Computed values

NbVInC [No. 164] by GGA-PBEsol -> bulk modulus B$_0$ 164 GPa
YLuIn$_2$Al$_4$ [No. 123] by r²SCAN -> bulk modulus B$_0$ 74 GPa
Hg8SeTe7 [R3m] by MACE-MPA-0 (machine-learned potential) -> bulk modulus B$_0$ 38 GPa
Fe5Pt4Mn [P4/mmm] by r²SCAN -> bulk modulus B$_0$ 188 GPa
SrScIr2Ga2 [P-3m1] by r²SCAN -> bulk modulus B$_0$ 87 GPa
simple cubic tin by r²SCAN -> bulk modulus B$_0$ 53 GPa; vs experiment: Sn (I41/amd): bulk modulus 58.2 GPa (cast)
TaCoNi [Cmcm] by MACE-MPA-0 (machine-learned potential) -> bulk modulus B$_0$ 248 GPa
La$_4$Tl$_3$ [No. 148] by PET-MAD-S 1.6 (machine-learned potential) -> bulk modulus B$_0$ 46 GPa